DFT results

harmonic transition-state theory on rev-vdW-DF2 gives the surface reaction CH$_2$CHCCH$_2$(ads) + O(ads) → CH$_2$CCHCH(ads) + OH(ads) on Ru(10$\bar{1}$5) (remark: this method missed its lab check on barriers) a log10 of the forward rate constant in s⁻¹ (200 °C, per site at unit coverages) of -1.6, a log10 of the forward rate constant in s⁻¹ (300 °C, per site at unit coverages) of 0.9, a log10 of the forward rate constant in s⁻¹ (400 °C, per site at unit coverages) of 2.7 and a log10 of the backward rate constant in s⁻¹ (300 °C, per site at unit coverages) of 0.9.
HSE06 on r2SCAN geometries gives an O atom (bonded to 2 In and 2 Ga; 3.23 Å from the defect) at an O vacancy (charge +2; the missing O was bonded to 2 In, 1 Ga and 1 Zn; nearest metals Ga at 2.2 Å, Zn at 2.4 Å, In at 2.4 Å, In at 3.0 Å and Zn at 3.4 Å) in a-InGaZnO$_4$ (remark: such values missed their lab check; a learned potential made the glass) a quadrupole coupling C_Q of ¹⁷O of 3.24 MHz.
ωB97M-V/SMD//B3LYP-D4 gives the intermediate in the aqueous cleavage of the Si-Si bond of Si(SiH3)3-SiH3 (a cluster model of silicon) by OH⁻ (3 further explicit waters, etchant at 1 mol/L, direct path with no adduct; at this point: with the bond broken and a new group on the center) a Si-Si Wiberg bond order (bond to the leaving group) of 0.37, an intrinsic atomic orbital charge on the central Si of 0.39 e, an intrinsic atomic orbital charge on the leaving Si of -0.08 e and a Si-O Wiberg bond order (new bond) of 0.53.
PBEsol ΔSCF on r2SCAN geometries gives a substitutional Si impurity at the Zr site neighboring an O vacancy in baddeleyite (ZrO$_2$) (charge +2, on the O site with 4 Zr at 2.15 to 2.27 Å and the O site with 3 Zr at 2.05 to 2.16 Å, atom: O with 1 Si at 1.70 Å and 2 Zr at 2.17 to 2.69 Å, part of the defect) (remark: such values missed their lab check) a core-level O 1s binding-energy shift (relative to the mean over O's sites in the perfect crystal) of 1.06 eV.
rev-vdW-DF2 gives an ordered monolayer of the thiol C2H6S (R-SH → RS* + ½ H2, R = ethyl) on bare Au(111) (5.49 molecules per nm², 2 per cell) (remark: this kind of calculation missed its lab check; without the metal adatoms that real thiolates bind; such changes were mostly too negative; without the herringbone reconstruction) a change in work function on coating of -1.51 eV.
HSE06-D3(BJ)//r2SCAN+rVV10 gives the reaction Cu* + PMe3(g) → Cu(PMe3)* at a top Cu atom (originally bonded to 4 Cl) on CuCl2(001) (1.67 nm² cell) (remark: not checked against measurements; a lower magnetic state may exist; a state may be metastable; its electronic state is in doubt) a reaction energy of the ligand's uptake of -0.83 eV.
transition-state theory on HSE06-D3(BJ)//r2SCAN+rVV10 gives the reaction O-SiH3* + N2O → O-SiH2(OH)* + N2 (oxidant's insertion; following O-H* + SiH3(NiPr2) → O-SiH3* + HNiPr2; the grafted Si is bonded to one O of the surface) on hydroxylated α-cristobalite SiO$_2$(101) with 4.9 single silanols per nm² (in-plane supercell area 1.63 nm²) (remark: not checked against measurements) a log10 of the rate constant of crossing the barrier in s⁻¹ (from the adsorbed state, 300 °C) of -6.0 and a log10 of the rate constant of crossing the barrier in s⁻¹ (from the adsorbed state, 400 °C) of -3.3.
r2SCAN-D4//ωB97X-D3(BJ) gives the Cl-loss channel forming WCl$_3$(OH)⁻ in DEA to gaseous WCl$_4$(OH) (remark: not checked against measurements) a thermochemical threshold energy at 0 K of 1.48 eV.
r2SCAN + T-matrix and Boltzmann transport gives interstitial N in cubic BAs [F-43m] (charge -1, no free-carrier scattering) (remark: this method missed its lab check on dopants that give free carriers; rough, as an atom is too loosely held to be harmonic) a lattice thermal conductivity at 300 K (1e17 defects/cm³) of 1430 W/(m K), a lattice thermal conductivity at 300 K (1e18 defects/cm³) of 1290 W/(m K), a lattice thermal conductivity at 300 K (1e19 defects/cm³) of 701 W/(m K), a lattice thermal conductivity at 300 K (1e20 defects/cm³) of 205 W/(m K) and a lattice thermal conductivity at 300 K (1e21 defects/cm³) of 71.6 W/(m K).
PBEsol predicts that (Ba, W) co-doped monoclinic ZrO$_2$ (P21/c) with 6.25% Ba and 6.25% W on the cation sites (zero external stress, random alloy modelled by one Zr$_{28}$Ba$_2$W$_2$O$_{64}$ SQS) (remark: not checked against measurements) has a theoretical band gap (counting any defect levels) of 2.63 eV.
PBEsol predicts that t-phase Hf$_{0.5}$Zr$_{0.5}$O$_2$ (P42/nmc) with 6.25% Ba (cation-site basis) and 3.12% compensating O vacancies (O-site basis) (on a (111) polar-phase template at -2% epitaxial strain, in its own energetically favored orientation, one Hf$_{15}$Zr$_{15}$Ba$_2$O$_{62}$ quasirandom configuration) (remark: not checked against measurements; the tetragonal cell is distorted, and is tetragonal only on average) has a mean optical permittivity of 5.23.
r2SCAN-D4//ωB97X-D3(BJ) predicts that the H-loss channel forming RuCl⁻ in DEA to gaseous RuHCl (remark: not checked against measurements; a ground state's spin is unsure) has a thermochemical threshold energy at 0 K of 1.06 eV.
HSE06 ΔSCF on r2SCAN+rVV10 geometries gives a Hf atom (in C9H24HfN3; bonded to 3 N, and to 2 O of the surface) of the adsorbed product of the step O-H* + Hf(NEtMe)4 → O-Hf(NEtMe)3* + HNEtMe on hydroxylated cubic bixbyite In$_2$O$_3$(111) (3.4 bridging OH/nm²) (coverage = 0.56/nm2) (remark: not checked against measurements; the product may have lower forms; less sure for a transition metal in a compound) a core-level Hf 4f7/2 binding-energy shift (relative to Hf bonded to 4 N in gaseous Hf(NEtMe)4) of -0.82 eV.
r2SCAN on r2SCAN+rVV10 geometries predicts that an isolated slab with 8 metal-atom layers built from bulk ferroelectric Pca21 HfO$_2$ in the (001) orientation (bulk polarization along c, pristine surfaces, named by the polarization of the unrelaxed slab) (remark: not checked against measurements) has an energy of the crystal that it was cut from relative to the bulk monoclinic (P21/c) phase of 61.7 meV per cation.
HSE06 on r2SCAN geometries gives an O atom (bonded to 2 In and 1 Ga; 3.68 Å from the defect) at interstitial H (charge +1; as a hydroxyl; nearest metals In at 2.7 Å, In at 2.7 Å, In at 2.7 Å, Ga at 3.0 Å and In at 3.3 Å) in In-Ga-O in the amorphous phase (In:Ga at. ratio 1:1) (remark: such values missed their lab check; a learned potential made the glass) a quadrupole coupling C_Q of ¹⁷O of 4.61 MHz.
r²SCAN gives w-AlN with 6.25% Si and 2.08% compensating vacancies on the cation sublattice ((0001) layer biaxially strained by +3%, one Al$_{44}$Si$_3$N$_{48}$ quasirandom cell, no configurational averaging) (remark: the same calculation in r2SCAN+rVV10 missed its lab check) an optical permittivity perpendicular to c of 4.28 and an optical permittivity along c of 4.40.
HSE06 (relaxed in HSE06) predicts that amorphous indium zinc oxide (1:3 In:Zn) with one O replaced by N (4-fold O site, pre-defect Zn–O distances 1.96/1.96/2.00/2.05 Å) (remark: a learned potential made the glass; not checked against measurements, and a related check on crystals missed; one site in one model) has a reaction energy of filling the O vacancy (negative if favourable) (from ½N2, charge 0 when empty and -1 when filled, Fermi level at the conduction band minimum) of -0.01 eV and a reaction energy of filling the O vacancy (negative if favourable) (from ½N2, charge +2 when empty and -1 when filled, Fermi level at the conduction band minimum) of -0.06 eV.
scalar-relativistic PBE0 predicts that a two-atom system of uncharged Ga and Kr in free space (lowest-energy state found, with respect to the isolated atoms) (remark: not checked against measurements) has an interaction energy (1.2 Å apart) of 58.08 eV, an interaction energy (1.3 Å apart) of 39.64 eV, an interaction energy (1.4 Å apart) of 27.23 eV, an interaction energy (1.5 Å apart) of 18.82 eV, an interaction energy (1.6 Å apart) of 13.10 eV and an interaction energy (1.8 Å apart) of 6.493 eV.
r2SCAN+rVV10 gives wurtzite AlN with Zn on 6.25% of the cation sites and Mo on 2.08% of the cation sites (stress-free, one quasi-random Al44Zn3MoN48 cell) (remark: this method missed its lab check) an electromechanical coupling kt² of 6.9 %.
transition-state theory on HSE06-D3(BJ)//r2SCAN+rVV10 predicts that the reaction O-H* + Hf(OtBu)4 → O-Hf(OtBu)3* + tBuOH (Hf(OtBu)4 = tetrakis(tert-butoxo)hafnium) on a-TiO$_2$ (4.1 OH/nm²) (lateral cell area 1.46 nm², under 10 Pa of gas) (remark: not checked against measurements; an upper limit; one patch of a glass that a learned potential made; the path is probably at a poor site) has a Arrhenius activation energy of desorption of the gaseous product (250 °C) of 0.68 eV and a log10 of the rate constant of desorption of the gaseous product in s⁻¹ (250 °C) of 12.0.
r²SCAN gives AlN in the flat-layer P6_3/mmc-type hexagonal structure (planarity imposed), 16.7% of cation sites occupied by Nd (zero external stress, random alloy modelled by one Al$_{40}$Nd$_8$N$_{48}$ SQS) (remark: the same calculation in HSE06 missed its lab check; 4f levels left out) a theoretical band gap (counting any defect levels) of 2.38 eV.
r2SCAN+rVV10 gives MoO2Cl2 adsorbed on a full inhibitor layer of diethyl sulfide (bound by Et2S → C2H5S* + C2H5*; 2.2 per nm²) on clean TiN(100) (in-plane cell area 1.78 nm²) (remark: not checked against measurements) a molecular adsorption energy (negative if bound) of -3.03 eV.
ωB97X-D3(BJ) predicts that gaseous GeCl3(dmp)⁻ (doublet, anion of: trichloro(3-dimethylaminopropyl)germane) has a Hirshfeld charge on the Ge atom of 0.24 e, a least positive Hirshfeld charge on one Cl atom of -0.36 e, a most positive Hirshfeld charge on one Cl atom of -0.31 e, a Hirshfeld charge on the 3-dimethylaminopropyl ligand of -0.21 e, a Hirshfeld spin population on the Ge atom of 0.48 and a lowest Hirshfeld spin population on one Cl atom of 0.08.
HSE06 (partly with r2SCAN force constants) + T-matrix and Boltzmann transport predicts that a substitutional Na impurity at the Ga site in hexagonal GaN (direction-averaged, q = -2, n$_{def}$ = 1e20 cm⁻³, carrier-phonon scattering not included) (remark: the same calculation in r2SCAN missed its lab check on dopants that give free carriers) has a lattice thermal conductivity at 300 K (with only the defect's mass change) of 177 W/(m K).